Crystal & System & Theory & Remark & Initial-state chemical shift of the O 1s binding energy from its mean in the defect-free film [eV] & O 1s BE shift (initial state only, same atom, defective minus pristine) [eV] \\
\hline
amorphous oxide of In and Ga in the atomic ratio 1:5 & O atom (bonded to 3 Ga; 2.63 Å from the defect) at an O vacancy with one H 3.2 Å away (charge -1; as H on metal; the missing O was bonded to 3 Ga; the metals nearest to the vacant site are Ga at 1.6 Å, In at 1.8 Å, Ga at 2.1 Å, Ga at 3.1 Å and Ga at 3.4 Å) & r2SCAN meta-GGA & not checked against measurements; a learned potential made the glass; metals trap two of the electrons, and in HSE06 such forms are almost never as stable as charge +1; without the cell's charged background, about 0.2 eV higher per unit of positive charge; with the core hole its sign may differ & 0.10 & 0.06 \\